Simulation summary

Zn15Ge17O48 [R3] (nonmagnetic calculation) was studied in r2SCANh, where its calculated band-gap energy equals 2.14 eV.

Within r2SCAN+rVV10, La2SbTe3 [P-4m2] is found to have a calculated band-gap energy of 0.00 eV.